First-principles data

| formula | symmetry | theory | remark | result |
|---|---|---|---|---|
| GaAl7N4Sb4 | R3m | SOGGA11 | - | DOS near E_F (about ±0.4 eV) 0.287 states/eV per atom |
| CuGeSb | #198 | BEEF-vdW | doubtful | DOS near E_F (about ±0.4 eV) 0.491 states/eV per atom |
| ZrTi₂Pd₃Zn₆ | #44 | GGA-PBEsol | - | DOS near E_F (about ±0.4 eV) 0.466 states/eV per atom |
| Nb₂VAu₉ | #164 | GGA-PBEsol | - | DOS near E_F (about ±0.4 eV) 1.193 states/eV per atom; spin polarization around the Fermi energy 15.28 %; highest phonon frequency at q = 0 for the cell used in the calculation 172.4 1/cm; largest local magnetic moment (spin contribution) 2.705 μB |
| InAuCu₂Sn₈ | #139 | DFT-LDA | - | DOS near E_F (about ±0.4 eV) 0.446 states/eV per atom |
| Hf₃Al₅B | #155 | HSE | - | DOS near E_F (about ±0.4 eV) 0.317 states/eV per atom |
| FeCoSn₄ | #97 | HSE | - | DOS near E_F (about ±0.4 eV) 0.328 states/eV per atom; spin polarization around the Fermi energy 5.25 %; largest local magnetic moment (spin contribution) 2.952 μB |
| SnP2 | Pa-3 | HLE17 | - | DOS near E_F (about ±0.4 eV) 0.237 states/eV per atom |